Relaxed structures from a DFT study of the solute W on the (0001) surface of Ru (P63/mmc); unreconstructed, on the vicinal (01-19) surface with terraces 10.5 Å wide on average, between A and B steps in turn, one W per 8.1 Å of step

They can include metastable forms, forms that only their symmetry keeps from distorting, and reference structures, such as a clean host or a free molecule. Many lattices were held, and may come from another functional.

A slab (137 Ru and 1 W atoms), relaxed in PBEsol with the first 69 atoms held:
138
Lattice="8.0601 0 0 4.0301 21.3647 0 0 0 24.2" pbc="T T F"
Ru 2.687 12.112 5.488
Ru 5.373 12.112 5.488
Ru 8.06 12.112 5.488
Ru 1.343 1.81 5.565
Ru 4.03 1.81 5.565
Ru 6.717 1.81 5.565
Ru 4.03 14.392 5.949
Ru 6.717 14.392 5.949
Ru 9.403 14.392 5.949
Ru 2.687 4.09 6.026
Ru 5.373 4.09 6.026
Ru 8.06 4.09 6.026
Ru 5.373 16.673 6.41
Ru 8.06 16.673 6.41
Ru 10.747 16.673 6.41
Ru 1.343 6.371 6.487
Ru 4.03 6.371 6.487
Ru 6.717 6.371 6.487
Ru 2.687 8.651 6.949
Ru 5.373 8.651 6.949
Ru 8.06 8.651 6.949
Ru 4.03 18.954 6.872
Ru 6.717 18.954 6.872
Ru 9.403 18.954 6.872
Ru 5.373 21.234 7.333
Ru 8.06 21.234 7.333
Ru 10.747 21.234 7.333
Ru 4.03 10.932 7.41
Ru 6.717 10.932 7.41
Ru 9.403 10.932 7.41
Ru 2.687 2.15 7.794
Ru 5.373 2.15 7.794
Ru 8.06 2.15 7.794
Ru 2.687 13.213 7.871
Ru 5.373 13.213 7.871
Ru 8.06 13.213 7.871
Ru 1.343 4.431 8.255
Ru 4.03 4.431 8.255
Ru 6.717 4.431 8.255
Ru 4.03 15.493 8.332
Ru 6.717 15.493 8.332
Ru 9.403 15.493 8.332
Ru 2.687 6.711 8.717
Ru 5.373 6.711 8.717
Ru 8.06 6.711 8.717
Ru 5.373 17.774 8.793
Ru 8.06 17.774 8.793
Ru 10.747 17.774 8.793
Ru 4.03 8.992 9.178
Ru 6.717 8.992 9.178
Ru 9.403 8.992 9.178
Ru 4.03 20.054 9.255
Ru 6.717 20.054 9.255
Ru 9.403 20.054 9.255
Ru 2.687 11.272 9.639
Ru 5.373 11.272 9.639
Ru 8.06 11.272 9.639
Ru 1.343 0.97 9.716
Ru 4.03 0.97 9.716
Ru 6.717 0.97 9.716
Ru 4.03 13.553 10.1
Ru 6.717 13.553 10.1
Ru 9.403 13.553 10.1
Ru 2.687 3.251 10.177
Ru 5.373 3.251 10.177
Ru 8.06 3.251 10.177
Ru 5.373 15.834 10.562
Ru 8.06 15.834 10.562
Ru 10.747 15.834 10.562
Ru 1.343 5.529 10.644
Ru 4.028 5.524 10.63
Ru 6.718 5.524 10.63
Ru 4.03 18.118 11.007
Ru 6.717 18.118 11.007
Ru 9.403 18.12 11.011
Ru 2.681 7.824 11.089
Ru 5.373 7.82 11.091
Ru 8.065 7.824 11.089
Ru 5.373 20.413 11.494
Ru 8.059 20.411 11.491
Ru 10.748 20.411 11.491
Ru 4.031 10.113 11.558
Ru 6.716 10.113 11.558
Ru 9.403 10.114 11.559
Ru 2.686 1.306 11.963
Ru 5.373 1.309 11.972
Ru 8.061 1.306 11.963
Ru 2.687 12.379 12.037
Ru 5.373 12.38 12.034
Ru 8.06 12.379 12.037
Ru 1.343 3.579 12.431
Ru 4.028 3.584 12.442
Ru 6.718 3.584 12.442
Ru 4.03 14.653 12.512
Ru 6.717 14.653 12.512
Ru 9.403 14.652 12.513
Ru 2.685 5.865 12.886
Ru 5.373 5.864 12.875
Ru 8.061 5.865 12.886
Ru 5.373 16.925 12.942
Ru 8.059 16.924 12.942
Ru 10.748 16.924 12.942
Ru 4.033 8.141 13.321
Ru 6.714 8.141 13.321
Ru 9.403 8.146 13.331
Ru 4.028 19.205 13.392
Ru 6.719 19.205 13.392
Ru 9.403 19.214 13.393
Ru 2.684 10.467 13.821
Ru 5.373 10.474 13.823
Ru 8.063 10.467 13.821
Ru 4.028 0.149 13.881
Ru 6.718 0.149 13.881
Ru 1.343 0.162 13.887
Ru 4.029 12.739 14.204
Ru 6.717 12.739 14.204
Ru 9.403 12.737 14.205
Ru 2.698 2.397 14.283
Ru 5.373 2.422 14.289
Ru 8.049 2.397 14.283
Ru 5.373 14.993 14.648
Ru 8.059 14.995 14.65
Ru 10.748 14.995 14.65
W 1.343 4.693 14.742
Ru 4.046 4.68 14.74
Ru 6.7 4.68 14.74
Ru 4.03 17.305 15.096
Ru 6.717 17.305 15.096
Ru 9.403 17.306 15.096
Ru 2.678 7.039 15.182
Ru 5.373 7.007 15.157
Ru 8.069 7.039 15.182
Ru 5.373 19.466 15.494
Ru 8.06 19.458 15.497
Ru 10.747 19.458 15.497
Ru 4.044 9.186 15.578
Ru 6.703 9.186 15.578
Ru 9.403 9.179 15.603

A slab (137 Ru and 1 W atoms), relaxed in PBEsol with the first 69 atoms held:
138
Lattice="8.0601 0 0 4.0301 21.3647 0 0 0 24.2" pbc="T T F"
Ru 2.687 12.112 5.488
Ru 5.373 12.112 5.488
Ru 8.06 12.112 5.488
Ru 1.343 1.81 5.565
Ru 4.03 1.81 5.565
Ru 6.717 1.81 5.565
Ru 4.03 14.392 5.949
Ru 6.717 14.392 5.949
Ru 9.403 14.392 5.949
Ru 2.687 4.09 6.026
Ru 5.373 4.09 6.026
Ru 8.06 4.09 6.026
Ru 5.373 16.673 6.41
Ru 8.06 16.673 6.41
Ru 10.747 16.673 6.41
Ru 1.343 6.371 6.487
Ru 4.03 6.371 6.487
Ru 6.717 6.371 6.487
Ru 2.687 8.651 6.949
Ru 5.373 8.651 6.949
Ru 8.06 8.651 6.949
Ru 4.03 18.954 6.872
Ru 6.717 18.954 6.872
Ru 9.403 18.954 6.872
Ru 5.373 21.234 7.333
Ru 8.06 21.234 7.333
Ru 10.747 21.234 7.333
Ru 4.03 10.932 7.41
Ru 6.717 10.932 7.41
Ru 9.403 10.932 7.41
Ru 2.687 2.15 7.794
Ru 5.373 2.15 7.794
Ru 8.06 2.15 7.794
Ru 2.687 13.213 7.871
Ru 5.373 13.213 7.871
Ru 8.06 13.213 7.871
Ru 1.343 4.431 8.255
Ru 4.03 4.431 8.255
Ru 6.717 4.431 8.255
Ru 4.03 15.493 8.332
Ru 6.717 15.493 8.332
Ru 9.403 15.493 8.332
Ru 2.687 6.711 8.717
Ru 5.373 6.711 8.717
Ru 8.06 6.711 8.717
Ru 5.373 17.774 8.793
Ru 8.06 17.774 8.793
Ru 10.747 17.774 8.793
Ru 4.03 8.992 9.178
Ru 6.717 8.992 9.178
Ru 9.403 8.992 9.178
Ru 4.03 20.054 9.255
Ru 6.717 20.054 9.255
Ru 9.403 20.054 9.255
Ru 2.687 11.272 9.639
Ru 5.373 11.272 9.639
Ru 8.06 11.272 9.639
Ru 1.343 0.97 9.716
Ru 4.03 0.97 9.716
Ru 6.717 0.97 9.716
Ru 4.03 13.553 10.1
Ru 6.717 13.553 10.1
Ru 9.403 13.553 10.1
Ru 2.687 3.251 10.177
Ru 5.373 3.251 10.177
Ru 8.06 3.251 10.177
Ru 5.373 15.834 10.562
Ru 8.06 15.834 10.562
Ru 10.747 15.834 10.562
Ru 1.343 5.53 10.638
Ru 4.03 5.53 10.638
Ru 6.717 5.527 10.635
Ru 4.029 18.12 11.009
Ru 6.717 18.122 11.008
Ru 9.405 18.12 11.009
Ru 2.687 7.823 11.094
Ru 5.375 7.819 11.096
Ru 8.059 7.819 11.096
Ru 5.375 20.416 11.494
Ru 8.058 20.416 11.494
Ru 10.747 20.415 11.49
Ru 4.03 10.108 11.571
Ru 6.717 10.118 11.559
Ru 9.403 10.108 11.571
Ru 2.687 1.309 11.965
Ru 5.374 1.31 11.964
Ru 8.06 1.31 11.964
Ru 2.687 12.395 12.031
Ru 5.366 12.379 12.05
Ru 8.068 12.379 12.05
Ru 1.344 3.583 12.424
Ru 4.029 3.583 12.424
Ru 6.717 3.587 12.423
Ru 4.028 14.658 12.513
Ru 6.717 14.656 12.514
Ru 9.406 14.658 12.513
Ru 2.687 5.861 12.875
Ru 5.375 5.857 12.879
Ru 8.058 5.857 12.879
Ru 5.374 16.934 12.941
Ru 8.06 16.934 12.941
Ru 10.747 16.931 12.943
Ru 4.029 8.126 13.331
Ru 6.717 8.136 13.322
Ru 9.405 8.126 13.331
Ru 4.031 19.219 13.392
Ru 6.717 19.214 13.395
Ru 9.402 19.219 13.392
Ru 5.395 10.468 13.834
Ru 8.038 10.468 13.834
Ru 1.342 0.164 13.883
Ru 4.031 0.164 13.883
Ru 6.717 0.162 13.881
W 2.687 10.462 13.874
Ru 6.717 12.748 14.216
Ru 4.042 12.761 14.22
Ru 9.391 12.761 14.22
Ru 2.687 2.423 14.268
Ru 5.369 2.424 14.27
Ru 8.064 2.424 14.27
Ru 1.342 4.686 14.725
Ru 4.032 4.686 14.725
Ru 6.717 4.683 14.728
Ru 5.375 15.009 14.653
Ru 8.059 15.009 14.653
Ru 10.747 15.005 14.65
Ru 4.035 17.322 15.099
Ru 6.717 17.302 15.096
Ru 9.399 17.322 15.099
Ru 2.687 6.998 15.171
Ru 5.379 6.973 15.161
Ru 8.054 6.973 15.161
Ru 5.375 19.468 15.497
Ru 8.059 19.468 15.497
Ru 10.747 19.47 15.496
Ru 4.022 9.15 15.613
Ru 9.412 9.15 15.613
Ru 6.717 9.169 15.583

A slab (137 Ru and 1 W atoms), relaxed in PBEsol with the first 69 atoms held:
138
Lattice="8.0601 0 0 4.0301 21.3647 0 0 0 24.2" pbc="T T F"
Ru 2.687 12.112 5.488
Ru 5.373 12.112 5.488
Ru 8.06 12.112 5.488
Ru 1.343 1.81 5.565
Ru 4.03 1.81 5.565
Ru 6.717 1.81 5.565
Ru 4.03 14.392 5.949
Ru 6.717 14.392 5.949
Ru 9.403 14.392 5.949
Ru 2.687 4.09 6.026
Ru 5.373 4.09 6.026
Ru 8.06 4.09 6.026
Ru 5.373 16.673 6.41
Ru 8.06 16.673 6.41
Ru 10.747 16.673 6.41
Ru 1.343 6.371 6.487
Ru 4.03 6.371 6.487
Ru 6.717 6.371 6.487
Ru 2.687 8.651 6.949
Ru 5.373 8.651 6.949
Ru 8.06 8.651 6.949
Ru 4.03 18.954 6.872
Ru 6.717 18.954 6.872
Ru 9.403 18.954 6.872
Ru 5.373 21.234 7.333
Ru 8.06 21.234 7.333
Ru 10.747 21.234 7.333
Ru 4.03 10.932 7.41
Ru 6.717 10.932 7.41
Ru 9.403 10.932 7.41
Ru 2.687 2.15 7.794
Ru 5.373 2.15 7.794
Ru 8.06 2.15 7.794
Ru 2.687 13.213 7.871
Ru 5.373 13.213 7.871
Ru 8.06 13.213 7.871
Ru 1.343 4.431 8.255
Ru 4.03 4.431 8.255
Ru 6.717 4.431 8.255
Ru 4.03 15.493 8.332
Ru 6.717 15.493 8.332
Ru 9.403 15.493 8.332
Ru 2.687 6.711 8.717
Ru 5.373 6.711 8.717
Ru 8.06 6.711 8.717
Ru 5.373 17.774 8.793
Ru 8.06 17.774 8.793
Ru 10.747 17.774 8.793
Ru 4.03 8.992 9.178
Ru 6.717 8.992 9.178
Ru 9.403 8.992 9.178
Ru 4.03 20.054 9.255
Ru 6.717 20.054 9.255
Ru 9.403 20.054 9.255
Ru 2.687 11.272 9.639
Ru 5.373 11.272 9.639
Ru 8.06 11.272 9.639
Ru 1.343 0.97 9.716
Ru 4.03 0.97 9.716
Ru 6.717 0.97 9.716
Ru 4.03 13.553 10.1
Ru 6.717 13.553 10.1
Ru 9.403 13.553 10.1
Ru 2.687 3.251 10.177
Ru 5.373 3.251 10.177
Ru 8.06 3.251 10.177
Ru 5.373 15.834 10.562
Ru 8.06 15.834 10.562
Ru 10.747 15.834 10.562
Ru 1.343 5.531 10.637
Ru 4.031 5.53 10.639
Ru 6.716 5.53 10.639
Ru 4.029 18.121 11.008
Ru 6.718 18.121 11.008
Ru 9.403 18.121 11.01
Ru 2.694 7.826 11.089
Ru 5.373 7.823 11.097
Ru 8.053 7.826 11.089
Ru 5.373 20.412 11.493
Ru 8.059 20.415 11.495
Ru 10.748 20.415 11.495
Ru 4.032 10.11 11.552
Ru 6.715 10.11 11.552
Ru 9.403 10.113 11.559
Ru 2.685 1.31 11.965
Ru 5.373 1.315 11.968
Ru 8.062 1.31 11.965
Ru 2.681 12.388 12.033
Ru 5.373 12.378 12.037
Ru 8.066 12.388 12.033
Ru 1.343 3.588 12.425
Ru 4.03 3.582 12.423
Ru 6.716 3.582 12.423
Ru 4.032 14.655 12.513
Ru 6.715 14.655 12.513
Ru 9.403 14.654 12.513
Ru 2.687 5.865 12.874
Ru 5.373 5.863 12.881
Ru 8.06 5.865 12.874
Ru 5.373 16.93 12.942
Ru 8.06 16.929 12.943
Ru 10.747 16.929 12.943
Ru 4.029 8.139 13.339
Ru 6.717 8.139 13.339
Ru 9.403 8.141 13.331
Ru 4.03 19.215 13.394
Ru 6.717 19.215 13.394
Ru 9.403 19.212 13.392
Ru 2.695 10.471 13.832
Ru 5.373 10.468 13.834
Ru 8.052 10.471 13.832
Ru 1.343 0.161 13.883
Ru 4.028 0.164 13.883
Ru 6.719 0.164 13.883
Ru 4.032 12.745 14.204
Ru 6.714 12.745 14.204
Ru 9.403 12.748 14.209
Ru 2.69 2.42 14.269
Ru 5.373 2.428 14.275
Ru 8.057 2.42 14.269
Ru 5.373 15.004 14.649
Ru 8.058 14.997 14.65
Ru 10.748 14.997 14.65
Ru 1.343 4.702 14.723
Ru 4.027 4.693 14.727
Ru 6.72 4.693 14.727
Ru 4.031 17.312 15.097
Ru 6.716 17.312 15.097
Ru 9.403 17.31 15.098
Ru 2.7 6.974 15.177
Ru 5.373 6.989 15.184
Ru 8.047 6.974 15.177
Ru 5.373 19.467 15.498
Ru 8.062 19.466 15.496
Ru 10.745 19.466 15.496
Ru 4.042 9.166 15.605
Ru 6.705 9.166 15.605
W 9.403 9.203 15.57

A slab (138 Ru and 1 W atoms), relaxed in PBEsol with the first 69 atoms held:
139
Lattice="8.0601 0 0 4.0301 21.3647 0 0 0 24.2" pbc="T T F"
Ru 2.687 12.112 5.488
Ru 5.373 12.112 5.488
Ru 8.06 12.112 5.488
Ru 1.343 1.81 5.565
Ru 4.03 1.81 5.565
Ru 6.717 1.81 5.565
Ru 4.03 14.392 5.949
Ru 6.717 14.392 5.949
Ru 9.403 14.392 5.949
Ru 2.687 4.09 6.026
Ru 5.373 4.09 6.026
Ru 8.06 4.09 6.026
Ru 5.373 16.673 6.41
Ru 8.06 16.673 6.41
Ru 10.747 16.673 6.41
Ru 1.343 6.371 6.487
Ru 4.03 6.371 6.487
Ru 6.717 6.371 6.487
Ru 2.687 8.651 6.949
Ru 5.373 8.651 6.949
Ru 8.06 8.651 6.949
Ru 4.03 18.954 6.872
Ru 6.717 18.954 6.872
Ru 9.403 18.954 6.872
Ru 5.373 21.234 7.333
Ru 8.06 21.234 7.333
Ru 10.747 21.234 7.333
Ru 4.03 10.932 7.41
Ru 6.717 10.932 7.41
Ru 9.403 10.932 7.41
Ru 2.687 2.15 7.794
Ru 5.373 2.15 7.794
Ru 8.06 2.15 7.794
Ru 2.687 13.213 7.871
Ru 5.373 13.213 7.871
Ru 8.06 13.213 7.871
Ru 1.343 4.431 8.255
Ru 4.03 4.431 8.255
Ru 6.717 4.431 8.255
Ru 4.03 15.493 8.332
Ru 6.717 15.493 8.332
Ru 9.403 15.493 8.332
Ru 2.687 6.711 8.717
Ru 5.373 6.711 8.717
Ru 8.06 6.711 8.717
Ru 5.373 17.774 8.793
Ru 8.06 17.774 8.793
Ru 10.747 17.774 8.793
Ru 4.03 8.992 9.178
Ru 6.717 8.992 9.178
Ru 9.403 8.992 9.178
Ru 4.03 20.054 9.255
Ru 6.717 20.054 9.255
Ru 9.403 20.054 9.255
Ru 2.687 11.272 9.639
Ru 5.373 11.272 9.639
Ru 8.06 11.272 9.639
Ru 1.343 0.97 9.716
Ru 4.03 0.97 9.716
Ru 6.717 0.97 9.716
Ru 4.03 13.553 10.1
Ru 6.717 13.553 10.1
Ru 9.403 13.553 10.1
Ru 2.687 3.251 10.177
Ru 5.373 3.251 10.177
Ru 8.06 3.251 10.177
Ru 5.373 15.834 10.562
Ru 8.06 15.834 10.562
Ru 10.747 15.834 10.562
Ru 1.341 5.532 10.639
Ru 4.03 5.531 10.638
Ru 6.719 5.532 10.639
Ru 4.03 18.12 11.007
Ru 6.717 18.122 11.012
Ru 9.403 18.122 11.012
Ru 2.686 7.817 11.097
Ru 5.374 7.817 11.097
Ru 8.06 7.818 11.091
Ru 6.693 10.112 11.55
Ru 9.427 10.112 11.55
Ru 5.374 20.413 11.495
Ru 8.06 20.416 11.495
Ru 10.747 20.413 11.495
Ru 4.03 10.109 11.567
Ru 2.685 1.313 11.969
Ru 5.375 1.313 11.969
Ru 8.06 1.312 11.964
Ru 2.683 12.381 12.035
Ru 5.377 12.381 12.035
Ru 8.06 12.394 12.02
Ru 1.339 3.585 12.428
Ru 4.03 3.59 12.428
Ru 6.721 3.585 12.428
Ru 4.03 14.654 12.504
Ru 6.729 14.658 12.504
Ru 9.391 14.658 12.504
Ru 2.688 5.855 12.875
Ru 5.373 5.855 12.875
Ru 8.06 5.878 12.89
Ru 5.371 16.933 12.945
Ru 8.06 16.931 12.948
Ru 10.749 16.933 12.945
Ru 4.03 8.121 13.326
Ru 6.713 8.15 13.327
Ru 9.408 8.15 13.327
Ru 4.03 19.214 13.398
Ru 6.718 19.213 13.397
Ru 9.402 19.213 13.397
Ru 8.06 10.398 13.725
Ru 2.708 10.467 13.833
Ru 5.352 10.467 13.833
Ru 1.342 0.165 13.882
Ru 4.03 0.167 13.882
Ru 6.718 0.165 13.882
Ru 4.03 12.756 14.209
Ru 2.684 2.423 14.273
Ru 5.377 2.423 14.273
Ru 8.06 2.424 14.275
Ru 6.655 12.742 14.296
Ru 9.465 12.742 14.296
Ru 5.368 15 14.649
Ru 10.752 15 14.649
Ru 1.337 4.696 14.726
Ru 4.03 4.714 14.734
Ru 6.723 4.696 14.726
Ru 8.06 15.02 14.672
Ru 4.03 17.324 15.101
Ru 6.718 17.307 15.096
Ru 9.402 17.307 15.096
Ru 2.692 6.98 15.169
Ru 5.369 6.98 15.169
Ru 8.06 7.023 15.176
Ru 5.376 19.47 15.501
Ru 8.06 19.47 15.5
Ru 10.745 19.47 15.501
Ru 4.03 9.15 15.587
Ru 6.705 9.232 15.617
Ru 9.415 9.232 15.617
W 8.06 11.5 15.876

A slab (137 Ru and 1 W atoms), relaxed in PBEsol with the first 69 atoms held:
138
Lattice="8.0601 0 0 4.0301 21.3647 0 0 0 24.2" pbc="T T F"
Ru 2.687 12.112 5.488
Ru 5.373 12.112 5.488
Ru 8.06 12.112 5.488
Ru 1.343 1.81 5.565
Ru 4.03 1.81 5.565
Ru 6.717 1.81 5.565
Ru 4.03 14.392 5.949
Ru 6.717 14.392 5.949
Ru 9.403 14.392 5.949
Ru 2.687 4.09 6.026
Ru 5.373 4.09 6.026
Ru 8.06 4.09 6.026
Ru 5.373 16.673 6.41
Ru 8.06 16.673 6.41
Ru 10.747 16.673 6.41
Ru 1.343 6.371 6.487
Ru 4.03 6.371 6.487
Ru 6.717 6.371 6.487
Ru 2.687 8.651 6.949
Ru 5.373 8.651 6.949
Ru 8.06 8.651 6.949
Ru 4.03 18.954 6.872
Ru 6.717 18.954 6.872
Ru 9.403 18.954 6.872
Ru 5.373 21.234 7.333
Ru 8.06 21.234 7.333
Ru 10.747 21.234 7.333
Ru 4.03 10.932 7.41
Ru 6.717 10.932 7.41
Ru 9.403 10.932 7.41
Ru 2.687 2.15 7.794
Ru 5.373 2.15 7.794
Ru 8.06 2.15 7.794
Ru 2.687 13.213 7.871
Ru 5.373 13.213 7.871
Ru 8.06 13.213 7.871
Ru 1.343 4.431 8.255
Ru 4.03 4.431 8.255
Ru 6.717 4.431 8.255
Ru 4.03 15.493 8.332
Ru 6.717 15.493 8.332
Ru 9.403 15.493 8.332
Ru 2.687 6.711 8.717
Ru 5.373 6.711 8.717
Ru 8.06 6.711 8.717
Ru 5.373 17.774 8.793
Ru 8.06 17.774 8.793
Ru 10.747 17.774 8.793
Ru 4.03 8.992 9.178
Ru 6.717 8.992 9.178
Ru 9.403 8.992 9.178
Ru 4.03 20.054 9.255
Ru 6.717 20.054 9.255
Ru 9.403 20.054 9.255
Ru 2.687 11.272 9.639
Ru 5.373 11.272 9.639
Ru 8.06 11.272 9.639
Ru 1.343 0.97 9.716
Ru 4.03 0.97 9.716
Ru 6.717 0.97 9.716
Ru 4.03 13.553 10.1
Ru 6.717 13.553 10.1
Ru 9.403 13.553 10.1
Ru 2.687 3.251 10.177
Ru 5.373 3.251 10.177
Ru 8.06 3.251 10.177
Ru 5.373 15.834 10.562
Ru 8.06 15.834 10.562
Ru 10.747 15.834 10.562
Ru 1.343 5.531 10.638
Ru 4.029 5.532 10.636
Ru 6.717 5.532 10.636
Ru 4.026 18.12 11.009
Ru 6.721 18.12 11.009
Ru 9.403 18.118 11.013
Ru 2.686 7.822 11.092
Ru 5.373 7.823 11.093
Ru 8.061 7.822 11.092
Ru 5.373 20.412 11.519
Ru 8.055 20.422 11.508
Ru 10.752 20.422 11.508
Ru 4.029 10.115 11.557
Ru 6.717 10.115 11.557
Ru 9.403 10.117 11.559
Ru 2.688 1.314 11.956
Ru 5.373 1.313 11.969
Ru 8.059 1.314 11.956
Ru 2.687 12.378 12.035
Ru 5.373 12.378 12.035
Ru 8.06 12.378 12.035
Ru 1.343 3.587 12.434
Ru 4.033 3.593 12.424
Ru 6.714 3.593 12.424
Ru 4.031 14.65 12.513
Ru 6.716 14.65 12.513
Ru 9.403 14.652 12.512
Ru 2.686 5.87 12.874
Ru 5.373 5.873 12.873
Ru 8.061 5.87 12.874
Ru 5.373 16.92 12.942
Ru 8.06 16.918 12.945
Ru 10.747 16.918 12.945
Ru 4.03 8.144 13.318
Ru 6.717 8.144 13.318
Ru 9.403 8.143 13.322
Ru 4.018 19.194 13.401
Ru 6.729 19.194 13.401
Ru 9.403 19.209 13.403
Ru 2.688 10.468 13.825
Ru 5.373 10.462 13.819
Ru 8.059 10.468 13.825
Ru 4.021 0.146 13.896
Ru 6.726 0.146 13.896
W 1.343 0.152 13.958
Ru 4.028 12.736 14.204
Ru 6.718 12.736 14.204
Ru 9.403 12.733 14.202
Ru 5.373 2.431 14.263
Ru 2.687 2.467 14.285
Ru 8.06 2.467 14.285
Ru 1.343 4.69 14.729
Ru 4.029 4.705 14.729
Ru 6.717 4.705 14.729
Ru 5.373 14.988 14.651
Ru 8.057 14.988 14.65
Ru 10.75 14.988 14.65
Ru 4.016 17.282 15.095
Ru 6.731 17.282 15.095
Ru 9.403 17.3 15.102
Ru 2.693 7.024 15.164
Ru 5.373 7.008 15.159
Ru 8.054 7.024 15.164
Ru 8.055 19.447 15.51
Ru 10.752 19.447 15.51
Ru 5.373 19.486 15.515
Ru 4.03 9.172 15.583
Ru 6.717 9.172 15.583
Ru 9.403 9.174 15.586

A slab (137 Ru and 1 W atoms), relaxed in PBEsol with the first 69 atoms held:
138
Lattice="8.0601 0 0 4.0301 21.3647 0 0 0 24.2" pbc="T T F"
Ru 2.687 12.112 5.488
Ru 5.373 12.112 5.488
Ru 8.06 12.112 5.488
Ru 1.343 1.81 5.565
Ru 4.03 1.81 5.565
Ru 6.717 1.81 5.565
Ru 4.03 14.392 5.949
Ru 6.717 14.392 5.949
Ru 9.403 14.392 5.949
Ru 2.687 4.09 6.026
Ru 5.373 4.09 6.026
Ru 8.06 4.09 6.026
Ru 5.373 16.673 6.41
Ru 8.06 16.673 6.41
Ru 10.747 16.673 6.41
Ru 1.343 6.371 6.487
Ru 4.03 6.371 6.487
Ru 6.717 6.371 6.487
Ru 2.687 8.651 6.949
Ru 5.373 8.651 6.949
Ru 8.06 8.651 6.949
Ru 4.03 18.954 6.872
Ru 6.717 18.954 6.872
Ru 9.403 18.954 6.872
Ru 5.373 21.234 7.333
Ru 8.06 21.234 7.333
Ru 10.747 21.234 7.333
Ru 4.03 10.932 7.41
Ru 6.717 10.932 7.41
Ru 9.403 10.932 7.41
Ru 2.687 2.15 7.794
Ru 5.373 2.15 7.794
Ru 8.06 2.15 7.794
Ru 2.687 13.213 7.871
Ru 5.373 13.213 7.871
Ru 8.06 13.213 7.871
Ru 1.343 4.431 8.255
Ru 4.03 4.431 8.255
Ru 6.717 4.431 8.255
Ru 4.03 15.493 8.332
Ru 6.717 15.493 8.332
Ru 9.403 15.493 8.332
Ru 2.687 6.711 8.717
Ru 5.373 6.711 8.717
Ru 8.06 6.711 8.717
Ru 5.373 17.774 8.793
Ru 8.06 17.774 8.793
Ru 10.747 17.774 8.793
Ru 4.03 8.992 9.178
Ru 6.717 8.992 9.178
Ru 9.403 8.992 9.178
Ru 4.03 20.054 9.255
Ru 6.717 20.054 9.255
Ru 9.403 20.054 9.255
Ru 2.687 11.272 9.639
Ru 5.373 11.272 9.639
Ru 8.06 11.272 9.639
Ru 1.343 0.97 9.716
Ru 4.03 0.97 9.716
Ru 6.717 0.97 9.716
Ru 4.03 13.553 10.1
Ru 6.717 13.553 10.1
Ru 9.403 13.553 10.1
Ru 2.687 3.251 10.177
Ru 5.373 3.251 10.177
Ru 8.06 3.251 10.177
Ru 5.373 15.834 10.562
Ru 8.06 15.834 10.562
Ru 10.747 15.834 10.562
Ru 1.344 5.531 10.636
Ru 4.03 5.531 10.636
Ru 6.717 5.53 10.638
Ru 4.023 18.119 11
Ru 6.717 18.12 11.013
Ru 9.411 18.119 11
Ru 2.687 7.819 11.094
Ru 5.372 7.823 11.092
Ru 8.061 7.823 11.092
Ru 5.374 20.423 11.496
Ru 8.059 20.423 11.496
Ru 10.747 20.411 11.49
Ru 4.029 10.115 11.558
Ru 6.717 10.114 11.558
Ru 9.404 10.115 11.558
Ru 2.687 1.305 11.976
Ru 5.367 1.311 11.954
Ru 8.066 1.311 11.954
Ru 2.687 12.379 12.04
Ru 5.374 12.38 12.036
Ru 8.06 12.38 12.036
Ru 1.343 3.589 12.427
Ru 4.03 3.589 12.427
Ru 6.717 3.585 12.424
Ru 6.717 14.648 12.507
Ru 4.03 14.653 12.513
Ru 9.404 14.653 12.513
Ru 2.687 5.863 12.877
Ru 5.374 5.867 12.874
Ru 8.059 5.867 12.874
Ru 5.373 16.928 12.941
Ru 8.061 16.928 12.941
Ru 10.747 16.917 12.951
Ru 4.032 8.141 13.322
Ru 6.717 8.14 13.319
Ru 9.402 8.141 13.322
Ru 4.032 19.204 13.39
Ru 6.717 19.221 13.404
Ru 9.402 19.204 13.39
Ru 2.687 10.464 13.821
Ru 5.369 10.468 13.826
Ru 8.064 10.468 13.826
Ru 1.338 0.153 13.89
Ru 4.035 0.153 13.89
Ru 6.717 0.18 13.92
Ru 4.035 12.733 14.205
Ru 6.717 12.736 14.204
Ru 9.398 12.733 14.205
Ru 2.687 2.435 14.271
Ru 5.372 2.435 14.273
Ru 8.062 2.435 14.273
Ru 5.371 15.002 14.649
Ru 8.063 15.002 14.649
Ru 1.344 4.695 14.725
Ru 4.03 4.695 14.725
Ru 6.717 4.688 14.723
Ru 10.747 15 14.663
Ru 4.029 17.27 15.094
Ru 6.717 17.304 15.095
Ru 9.405 17.27 15.094
Ru 2.687 7.009 15.162
Ru 5.373 7.014 15.163
Ru 8.061 7.014 15.163
Ru 5.37 19.461 15.53
Ru 8.064 19.461 15.53
W 10.747 19.583 15.467
Ru 4.031 9.169 15.585
Ru 6.717 9.171 15.58
Ru 9.403 9.169 15.585
